Computed values

Ho2Se3 (holmium selenide) in Fddd by HSE06 (remark: 4f levels left out) -> theoretical bandgap 1.97 eV
intermetallic Ba2ZnGa2 in C2/m by r²SCAN -> theoretical bandgap 0.00 eV
Ni3Mo2O8(SeO3) in P-1 by r2SCAN+U shifted to the HSE06 gap -> refractive index (589 nm, 39° from c) 2.23, n (λ = 589 nm, E at 19° to b) 2.30, refractive index at 589 nm in a direction 21° from the a axis 2.31
Cs3AuBrF in P2_1/m by r2SCAN+rVV10 -> theoretical smallest direct gap 3.43 eV, theoretical electronic band gap E_g with SOC included 3.27 eV
Y6Pd2N in P21/c by r²SCAN -> ρλ figure of merit along the worst transport axis 36.0 ×10⁻¹⁶ Ω m², spin polarization P of the electric current -15 %
AuInS2 (gold indium sulfide) in Ibam by r2SCAN+rVV10 -> modulus of the sulfur nuclear quadrupole coupling e²Qq/h 5.82 MHz, S NQR frequency ν_NQR (highest line) 2.92 MHz
Ba2YFeO5 (barium yttrium iron oxide) in Cmc2_1 by HSE06 -> theoretical smallest direct gap 4.28 eV
NaTlYCl5 (sodium thallium yttrium chloride) in C2/c by r2SCAN+rVV10 -> minimum Na–Cl interatomic distance 2.61 angstrom, minimum Y–Cl interatomic distance 2.61 angstrom, minimum Tl–Cl interatomic distance 3.11 angstrom
Ba7Al4Sb9 (barium aluminum antimonide) in Pmmn by r2SCAN+rVV10 -> stiffness coefficient c44 9.2 GPa, stiffness coefficient c55 19.4 GPa, stiffness coefficient c66 23.5 GPa
intermetallic Cu2NbAl in P4/mmm by r²SCAN -> minimum Cu–Al interatomic distance 2.52 angstrom, minimum Cu–Nb interatomic distance 2.77 angstrom
intermetallic HfTi2Zn in P4/mmm by r²SCAN -> Drude plasma energy ħΩ_p 2.50 eV, Fermi-surface rms average of v_F 2.30 ×10⁵ m/s, figure of merit ρ_0λ 20.7 ×10⁻¹⁶ Ω m², minimum plasma frequency 2.18 eV, ω_p,max 3.04 eV, best-axis ρλ 15.4 ×10⁻¹⁶ Ω m²
Sc4PI5 in C2/m by r2SCAN+rVV10 -> PDOS(E_F) of scandium 3d orbitals per eV per atom of Sc 0.73, PDOS(E_F) of phosphorus 3p orbitals per eV per atom of P 0.015, PDOS(E_F) of iodine 5p orbitals per eV per atom of I 0.031